[rev-vdW-DF2] the reaction CH2* + O* → CH* + OH* on Ru(10-11): stretched C-H bond length in the TS geometry (bond breaking) = 1.35 Å, H···O distance in the TS geometry (bond making) = 1.39 Å, modulus of the imaginary harmonic frequency of the transition structure on a rigid slab = 1346 cm^-1, q_Bader(ads) at the TS = -1.13 e, ZPE(TS) − ZPE(reactant state) = -0.12 eV
[HSE06 on r2SCAN geometries] a-InGaZnO4, O atom (bonded to 2 In and 1 Ga; 2.86 Å from the defect) at an O vacancy (charge 0; the missing O was bonded to 2 Ga and 1 Zn; nearest metals Ga at 1.1 Å, Zn at 2.1 Å, Ga at 2.8 Å, Ga at 3.0 Å and Ga at 3.2 Å) (remark: such values missed their lab check; a learned potential made the glass): oxygen-17 quadrupolar coupling C_Q = 5.48 MHz
[transition-state theory on rev-vdW-DF2//r2SCAN+rVV10 (no better than guessing on published processes)] bare Cu(111) versus methylated amorphous SiO2 (a model of SiOCH), with 2.8 Si-CH3 and 1.4 OH per nm², initial uptake of HfCl4 after the inhibitor acetic acid (100 Pa; a layer with a one-molecule gap in each cell wherever it stays, which leaves SiOCH with none), gas-phase precursor at a pressure of 10 Pa (remark: this method missed its lab check on sticking probabilities; first steps on ideal surfaces, not a film's selectivity; one patch of a glass that a learned potential made; the slab may have a lower form; this approach missed its lab check on selectivity; uptake on Cu(111) is rough): decadic logarithm of the uptake rate ratio r(Cu(111))/r(SiOCH) at 150 °C = 1.5, decadic logarithm of the uptake rate ratio r(Cu(111))/r(SiOCH) at 250 °C = 2.0
[LAK] fluorine substituted for oxygen in a stack of orthorhombic Hf0.5Zr0.5O2 sandwiched between tungsten (001) electrodes, in orthorhombic Hf0.5Zr0.5O2, 9.0 Å from the outermost electrode plane at interface 2, site coordinated by 1 Hf and 2 Zr, 7.5×10¹³ cm⁻² (remark: one site in one model; not checked against measurements): formation energy with EF at the electrode Fermi level, relative to F2 and O2 molecules = 0.15 eV
[rev-vdW-DF2//r2SCAN+rVV10] bare Cu(111), reaction Ru(EtCp)(dmpd) → Ru(EtCp)* + dmpd* (Ru(EtCp)(dmpd) = (2,4-dimethylpentadienyl)(ethylcyclopentadienyl)ruthenium), 0.88 nm² cell (remark: r2SCAN+rVV10 missed its lab check on barriers; a higher saddle may lie on the way; a structure isn't fully relaxed; crowded by its periodic images; the saddle covers only part of the step): activation energy Ea referenced to the adsorbed state = 1.53 eV, energy of the transition state with respect to the separated reactants = 0.63 eV
[r2SCAN+rVV10] Zr(NMe2)4 adsorbed on chlorinated monoclinic HfO2(-111), with 2.3 terminal Cl and 6.9 bridging Cl per nm², adsorbed without dissociation, 0.76/nm²: slab deformation energy = 0.01 eV, distortion energy of the adsorbate, E_dist,ads = 0.06 eV, interaction energy of the deformed adsorbate and surface = -0.81 eV, change in nonlocal dispersion energy on adsorption = -0.62 eV
[transition-state theory on rev-vdW-DF2//r2SCAN+rVV10] amorphous SiO2 with 4.1 OH per nm², reaction O-H* + MoO2Cl2 → O-MoO2Cl* + HCl at a full inhibitor layer of trimethoxy(propyl)silane (bound by Si(nPr)(OMe)3 + H* → SiC5H13O2* + CH4O; 2.8 per nm²), less one molecule per cell,, 1.45 nm² cell, gas at 10 Pa (remark: not checked against measurements; one patch of a glass that a learned potential made; the slab has a lower form; with estimated vibrations): log10(net TOF / s⁻¹) at 250 °C, without competing reactions = -2.3, log10(net TOF / s⁻¹) at 400 °C, without competing reactions = -1.9, log10(net TOF / s⁻¹) at 550 °C, without competing reactions = -1.6
[rev-vdW-DF2//r2SCAN+rVV10] O-terminated TiN(111) with 1 ML O on the sites of the next N layer and H on 1/3 of the O atoms, reaction O-H* + MoCp2H2 → O-MoH2(C5H5)* + CpH (MoCp2H2 = bis(cyclopentadienyl)dihydridomolybdenum), 0.93 nm² supercell (remark: not checked against measurements): ΔEr for non-interacting reactants going to non-interacting products = 0.56 eV